{"compound": "RuSi", "space_group": "P4/nmm", "system": "on the lattice of PtSi", "method": "r²SCAN+SOC", "total magnetic moment per atom [Bohr magnetons per atom]": 0.34}